rev-vdW-DF2//r2SCAN+rVV10 gives OH adsorbed on amorphous InGaZnO4 with 6.9 OH per nm² (intact molecule, surface coverage 0.86 nm^-2) (remark: not checked against measurements; one small patch, and a learned potential made the glass; the surface is metastable, as it has a lower form) an E<sub>slab</sub>+ads − E<sub>slab</sub> − E<sub>ads</sub>,free of -1.61 eV.
ωB97M-V//PBE0-D3(BJ) gives the gas-phase reaction PMe2Cl → PMe2 + Cl a ΔH<sub>diss</sub>(298 K) of the bond of 361.8 kJ mol⁻¹, a Gibbs free energy of reaction at 298 K and 1 bar of 322 kJ mol⁻¹, a Gibbs free energy of reaction at 500 K and 1 bar of 294 kJ mol⁻¹ and a Gibbs free energy of reaction at 700 K and 1 bar of 267 kJ mol⁻¹.
HSE06 on r2SCAN geometries gives a Zn atom (neighbours O at 2.01, 2.03 and 2.07 Å; H at 1.65 Å; nearest metal Zn at 2.63 Å; 1.65 Å from the defect) at an O vacancy holding one H (charge -1; as H on metal; the missing O was bonded to 1 In and 2 Zn; nearest metals Zn at 1.9 Å, Zn at 2.3 Å, Zn at 2.9 Å, In at 2.9 Å and Zn at 3.3 Å) in a-InGaZnO (In:Ga:Zn = 1:1:2) (remark: such values missed their lab check; a learned potential made the glass; it may ionize in a larger cell; metals trap two of the electrons, and in HSE06 such forms are almost never as stable as charge +1; includes a lasting rearrangement of the glass) a zinc-67 quadrupolar coupling C_Q of 37.8 MHz and an electric field gradient asymmetry parameter of 0.49.
ωB97M-V//ωB97X-D3(BJ) predicts that gaseous W(OH)4⁻ (anion of: tetrahydroxotungsten) has a multiplicity of the most stable spin state of 2.